## Cl-Si(100) surface (2×1, 1 Cl on each dimer atom), etch step (*O)(*Si)(*SiCl)SiCl + Cl2(g) → (*O)(*Si)SiCl2 + *SiCl2 (Cl2 breaking the Si-Si dimer bond; O inserted in one of its back bonds), 1.18 nm² cell
HSE06-D3(BJ)//r2SCAN+rVV10 results
remark: not checked against measurements; the molecule's second half may instead land elsewhere or escape
product energy relative to the separated reactants: -2.28 eV

## the reaction SiHN(CH3)2* → N(CH3)2* + SiH* on Si-terminated tetragonal WSi2(112)
RPBE//rev-vdW-DF2 results
remark: not checked against measurements; the surface itself rearranges
reaction energy at infinite separation of the adsorbed species: -0.23 eV

## reaction H2* + F* → HF* + H* on Si-terminated C49-TiSi2(021) (axes a < c < b)
r2SCAN+rVV10//rev-vdW-DF2 results
remark: not checked against measurements
reaction energy at infinite separation of the adsorbed species: 0.73 eV

## a-Al2O3 with a surface OH coverage of 7.2 per nm², reaction [C2H3O2]* + Mo(cht)(CO)3 → [C2H3O2]Mo(cht)(CO)2* + CO (Mo(cht)(CO)3 = tricarbonyl(cycloheptatriene)molybdenum) at a full inhibitor layer of acetic acid (bound by AcOH + OH* → C2H3O2* + H2O; 5.4 per nm²), 1.11 nm² cell
r2SCAN+rVV10 results
remark: not checked against measurements; one patch of a glass that a learned potential made; the reference layer relaxed to a lower form; the slab has a lower form
energy change of reaction from isolated reactants to adsorbed products: 0.58 eV
energy of the separated products relative to the separated reactants: 0.83 eV

## otherwise H-covered Ge(001)-2×1, reaction GeCl2(g) → GeCl2* (addition to dangling bonds; the Ge atom bridges the two sites) at the two atoms of one dimer (bare Ge and bare Ge), 2.56 nm² cell
RPBE//r2SCAN+rVV10 results
remark: not checked against measurements
reaction energy from separated reactants to product: -0.49 eV

## Rh(111) surface, no adsorbates or surface termination groups, reaction TiCl3* → TiCl2* + Cl* (further dissociation; following TiCl4 → TiCl3* + Cl*; the grafted Ti is bonded to three Rh of the surface), 0.99 nm² cell
RPBE//r2SCAN+rVV10 results
remark: not checked against measurements; its electronic state is in doubt; r2SCAN+rVV10's magnetism here may be an artefact
reaction energy (negative = exothermic): 0.47 eV
E_rxn to the product, at the best site located: 0.21 eV

## dissociation of adsorbed C2H2 into 2 adsorbed CH on Ir(111) at a C precoverage of 3.9 nm⁻², 1.03 nm² cell
r2SCAN+rVV10//rev-vdW-DF2 results
remark: not checked against measurements; the search may have missed a lower arrangement of the layer
reaction energy at infinite separation of the adsorbed species: -0.22 eV

## reaction Ru(cod)* → Ru* + cod* on Ru(0001), cod: 1,5-cyclooctadiene
r2SCAN+rVV10//rev-vdW-DF2 results
remark: this method puts whole depositions too far uphill
reaction energy at infinite separation of the adsorbed species: -0.27 eV

## the reaction ScCp2Cl* → ScCp2* + Cl* on Al/Sc-terminated Al3Sc(111)
r2SCAN+rVV10//rev-vdW-DF2 results
remark: this method puts whole depositions too far uphill
reaction energy at infinite separation of the adsorbed species: 0.01 eV

## reaction MoCp(CO)(NO)* → Mo(CO)(NO)* + (Cp)* on Mo(321)
optB88-vdW//rev-vdW-DF2 results
remark: this method puts whole depositions too far uphill
reaction energy at infinite separation of the adsorbed species: -0.58 eV

## dissociation of adsorbed SiClI into SiCl* and I* on Si-terminated TaSi2(10-12)
rev-vdW-DF2 results
remark: not checked against measurements; the surface itself rearranges
reaction energy at infinite separation of the adsorbed species: -0.96 eV

## hydroxylated m-ZrO2(-111), bridging OH coverage 4.5 nm⁻², reaction O-H* + Ru(chd)(CO)3 → O-Ru(CO)3(chd·H)* (Ru(chd)(CO)3 = tricarbonyl(1,3-cyclohexadiene)ruthenium), 1.33 nm² cell
rev-vdW-DF2//r2SCAN+rVV10 results
remark: not checked against measurements
energy change of reaction from isolated reactants to adsorbed products: -0.13 eV

## elementary step *SiH2F2 → *SiHF2 + *H on tetragonal-phase MoSi2(110) with mixed Mo/Si termination
rev-vdW-DF2 results
remark: not checked against measurements
reaction energy at infinite separation of the adsorbed species: 0.02 eV

## bare (111) face of copper, reaction SiH3(NiPr2) → SiH2(NiPr2)* + H* (SiH3(NiPr2) = (diisopropylamino)silane) at a full inhibitor layer of aniline (bound by aniline → C6H6N* + ½ H2; 5.4 per nm²), less one molecule per cell,, 1.48 nm² cell
r2SCAN+rVV10 results
remark: not checked against measurements
energy change of reaction from isolated reactants to adsorbed products: 1.40 eV

## SiH2CH3(ads) → SiHCH3(ads) + H(ads) on TiSi(210) (Si termination, b < c < a setting)
r2SCAN+rVV10//rev-vdW-DF2 results
remark: not checked against measurements
reaction energy at infinite separation of the adsorbed species: 0.16 eV

## CH3CCH* -> CH3CC* + H* on γ-TiAl(110) with Al termination
optB88-vdW//rev-vdW-DF2 results
remark: not checked against measurements
reaction energy at infinite separation of the adsorbed species: -0.33 eV

## the reaction CH3NCH* → CH3NC* + H* on Co/Si-terminated CoSi(100)
rev-vdW-DF2 results
remark: not checked against measurements
reaction energy at infinite separation of the adsorbed species: 0.31 eV

## amorphous TiO2 with 4.1 OH per nm², reaction C4H10O3P* + H2 → BuPO3H2 + H* at a full inhibitor layer of butylphosphonic acid (bound by BuPO3H2 + OH* → PC4H10O3* + H2O; 3.4 per nm²), 1.46 nm² cell
optB88-vdW//r2SCAN+rVV10 results
remark: r2SCAN+rVV10 missed its lab check on layers' densities and losses; one patch of a glass that a learned potential made
energy change of reaction from isolated reactants to adsorbed products: 1.83 eV
energy of the separated products relative to the separated reactants: 3.52 eV
by-product desorption energy: 1.69 eV

## the reaction HI* + O* → OH* + I* on Al-terminated θ-CuAl2(001)
optB88-vdW//rev-vdW-DF2 results
remark: not checked against measurements
reaction energy at infinite separation of the adsorbed species: -0.67 eV

## the reaction Nb(CH3)3Cl2* → Nb(CH3)3Cl* + Cl* on Si-terminated NbSi2(10-12)
r2SCAN+rVV10//rev-vdW-DF2 results
remark: this method puts whole depositions too far uphill
reaction energy at infinite separation of the adsorbed species: -0.80 eV

## reaction Co(iPr-amd)2* + H* → Co(iPr-amd)* + HiPr-amd* on Si-terminated CoSi2(111), HiPr-amd: N,N'-diisopropylacetamidine, iPr-amd: N,N'-diisopropylacetamidinate
RPBE//rev-vdW-DF2 results
remark: this method puts whole depositions too far uphill
reaction energy at infinite separation of the adsorbed species: -3.28 eV

## cleavage of one H atom from adsorbed CHNH to form HCN* and H* on the Sc/Si termination of ScSi(010) (axes chosen so that c < a < b)
rev-vdW-DF2 results
remark: not checked against measurements
reaction energy at infinite separation of the adsorbed species: 0.03 eV

## reaction Ni(cyclo[C(CHCH3)CHCHCHCH])* → Ni* + cyclo[C(CHCH3)CHCHCHCH]* on Ni/Si-terminated NiSi(111)
rev-vdW-DF2 results
remark: this method puts whole depositions too far uphill
reaction energy at infinite separation of the adsorbed species: 0.47 eV

## bare TiN(100) slab, reaction Mo(MeCp)(CO)2(NO) → O* + C8H7MoNO2* (Mo(MeCp)(CO)2(NO) = dicarbonyl(methylcyclopentadienyl)(nitrosyl)molybdenum) at a full inhibitor layer of butanethiol (bound by BuSH → C4H9S* + ½ H2; 5.6 per nm²), less one molecule per cell,, 1.78 nm² cell
rev-vdW-DF2//r2SCAN+rVV10 results
remark: not checked against measurements; the reference layer relaxed to a lower form
energy change of reaction from isolated reactants to adsorbed products: 0.59 eV

## bare (110) face of tungsten, reaction imidazole → C3H3N2* + H* (by C-H scission), 1.13 nm² cell
optB88-vdW//r2SCAN+rVV10 results
remark: not checked against measurements
ΔE, separated reactants → adsorbed products, annealed surface: -2.54 eV

## H-terminated 4H-SiC(000-1) (except at the reaction site), reaction SiH2Cl* + H* → SiH2* + HCl(g) (elimination from an adsorbed fragment; the group's Cl leaves with the other site's H, and its Si atom bonds to that site) at two neighbouring top atoms (C-SiH2Cl and C-H), 0.98 nm² cell
HSE06-D3(BJ)//r2SCAN+rVV10 results
remark: not checked against measurements
energy of the separated products relative to the initial state: 2.91 eV
reaction energy (to the adsorbed products, before desorption): 2.56 eV
gaseous product desorption energy: 0.35 eV

## the reaction SiHOC(CH3)(CHC(CH3)(O))* → SiOC(CH3)(CHC(CH3)(O))* + H* on Si-terminated IrSi(011) (axes b < a < c)
optB88-vdW//rev-vdW-DF2 results
remark: not checked against measurements
reaction energy at infinite separation of the adsorbed species: 0.51 eV

## NH2/NH-terminated amorphous Si3N4 (4.3 NH2/nm², 4.3 NH/nm²), reaction N-H* + Ru(EtCp)2 → N-Ru(EtCp)* + EtCpH (Ru(EtCp)2 = bis(ethylcyclopentadienyl)ruthenium) at a full inhibitor layer of butyltrihydroxysilane (bound by Si(nBu)(OH)3 + NH2* → SiC4H11O3* + NH3; 3.4 per nm²), less one molecule per cell,, 1.16 nm² cell
ωB97M-V//r2SCAN+rVV10 results
remark: not checked against measurements; its edge-sharing tetrahedra may be unusually reactive; one patch of a glass that a learned potential made; the reference layer relaxed to a lower form; the separated products may be too high; the slab has a lower form
energy of the separated products relative to the separated reactants: 2.37 eV

## H-terminated Si0.75Ge0.25(001)-(2×1), pseudomorphically strained to Si (−1.0%), reaction H* + H* → H2(g) (recombinative desorption) at the two atoms of one dimer (Si-H and Si-H), 2.36 nm² cell
RPBE//r2SCAN+rVV10 results
remark: not checked against measurements; one random arrangement of the alloy
overall reaction energy, products separated: 1.79 eV
surface reaction energy excluding product desorption: 1.80 eV
product desorption energy: -0.01 eV

## reaction CH2NH* → CHNH* + H* on Ru/Si-terminated CsCl-type RuSi(110)
rev-vdW-DF2 results
remark: not checked against measurements
reaction energy at infinite separation of the adsorbed species: 0.17 eV

## reaction Al(C2H5)2(Cp)* → Al(C2H5)2* + (Cp)* on Al-terminated Al3Ti(110)
optB88-vdW//rev-vdW-DF2 results
remark: this method puts whole depositions too far uphill
reaction energy at infinite separation of the adsorbed species: -0.45 eV

## organosilicate glass (SiCOH) with two methyl groups to three Si (modelled as Si27C18O45H54), reaction Si-CH3 + H2O → Si-OH + CH4 of one molecule with one Si-CH3 bond, at one 1.83 Å bond picked for a low transition state, with the attacked Si bonded to 3 O and 1 C, and the leaving C to 3 H and 1 Si at angles of 110°, 111° and 113° to the bond
PBE0-D3(BJ) on r2SCAN+rVV10 geometries results
remark: the same calculation in r2SCAN+rVV10 missed its lab check on reaction energies; the glass is a bond-switching model
reaction energy E_rxn (w.r.t. the isolated molecule and bare glass, by-product outgassed, negative if downhill): -1.21 eV